* CuAu-ordered AlCuSe<sub>2</sub>: HSE computed band gap 1.90 eV; vs measured: AlCuSe2 (I-42d): band gap 2.6 eV
* AsLaTe (space group No. 11): r²SCAN+D4 computed band gap 0.00 eV
* BrOSb (space group No. 12): HSE computed band gap 2.79 eV
* Ni3Sn-type MoRh<sub>3</sub>: r²SCAN computed band gap 0.00 eV
* LiBePdBr5 (space group Pm): HSE computed band gap 2.24 eV
* Ba<sub>2</sub>O<sub>6</sub>ThTi (space group No. 148): r²SCAN computed band gap 3.34 eV
* BaSe<sub>2</sub> (space group No. 15): G0W0 with spin-orbit coupling computed band gap 2.04 eV
* IrGeP (space group Pmn21): HSE computed band gap 0.48 eV
* Ba<sub>2</sub>Bi<sub>4</sub>GeS<sub>10</sub> (space group No. 135): HSE computed band gap 2.14 eV
* CsBa2SnS4Cl (space group I4/mcm): DD-r²SCANH with spin-orbit coupling computed band gap 4.25 eV; vs measured: CsBa2SnS4Cl (α, monoclinic): band gap 2.6 eV
* Ge<sub>2</sub>O<sub>7</sub>Rb<sub>2</sub>Si<sub>2</sub> (space group No. 162): r²SCAN+rVV10 computed band gap 3.78 eV
* Nb3WS8 (space group R3m): optB86b-vdW computed band gap 0.00 eV
* BePtTh (space group No. 187): r²SCAN computed band gap 0.00 eV
* Cs<sub>2</sub>Se<sub>3</sub>Te (space group No. 8): r²SCAN+rVV10 computed band gap 2.04 eV
* CuH<sub>2</sub>Rb (space group No. 71): HSE computed band gap 2.37 eV
* CsHfLiTe<sub>3</sub> (space group No. 63): HSE computed band gap 1.00 eV